| crystal | space group | case | method | result |
|---|---|---|---|---|
| RbKHfTaON3 | Pbca | - | r²SCAN | calculated E_gap 2.69 eV |
| MoF4 (molybdenum(IV) fluoride) | Fdd2 | temperature: 300 | Boltzmann equation in PET-OMat, on a structure that the potential relaxed and DFT didn't | off-diagonal share of the lattice thermal conductivity at 300 K in an MLIP-based BTE calculation 7.03 %; four-phonon scattering rate normalized to the total rate for heat-carrying phonons at 300 K (BTE with MLP force constants) 22.8 %; MFP below which phonons contribute 50% of κ_lat at 300 K (ML potential, BTE) 19.2 nm; MLIP lattice thermal conductivity in the a direction at 300 K from the phonon BTE 3.62 W/mK; MLIP-based phonon thermal conductivity in the b direction at 300 K from Boltzmann transport theory 3.58 W/mK; phonon thermal conductivity along the c axis at 300 K from the BTE with an ML potential 1.55 W/mK |